r2SCAN+U run on O8SrTi4 (space group P-1, triclinic), (100) slab, terminated by 2 O, with SrTi2 beneath, from the bulk band edges finished: ionization potential = 3.9 eV